gas-phase ZrHF3···AlH3 adduct formed prior to ligand exchange to ZrH2F2 and AlH2F, singlet state
functional: ωB97X-D3(BJ)
order of the additional hydrogen-aluminum bond between the two reacting species from Mayer analysis: 0.65
net Hirshfeld charge on the first reactant moiety: -0.09 e

product complex of the vapor-phase ligand redistribution InH2(CH3) + AlH3 → InH3 + AlH2(CH3), singlet state
functional: ωB97X-D3(BJ)
order of the additional hydrogen-aluminum bond between the two reacting species from Mayer analysis: 0.54
net Hirshfeld charge on the first reactant moiety: 0.02 e